1. interstitial F at the coincidence interface of Si-terminated NiSi2(111) with Ti-terminated TiN(111), one solute atom per 0.88 nm², matched at 7:12 surface cells, rotated by 10.9°, TiN strained by -2.8% and -2.8%: DFT-PBEsol (remark: not checked against measurements; an idealized interface, with no sites tried inside the TiN) lowest segregation energy relative to an interstitial site in bulk NiSi2 (negative = favored) -2.08 eV